First-principles data

Mg at the symmetric (10-13)[1-210] tilt GB in Ru (hcp), replacing Ru, 2.25 solute atoms per nm²
functional: r2SCAN
closest Mg-Ru approach: 2.70 Å
q_Bader(Mg solute): 1.60 e
dilation normal to the GB plane relative to the clean GB: 0.05 Å